Computed values

1. Ca6Pt5Au (Immm), (001) surface, 14.7 Å film: HISS work function 3.0 eV
2. Na2MgSnSe4 (#82), (100)-oriented surface, 17.2 Å slab: LDA electron affinity 4.3 eV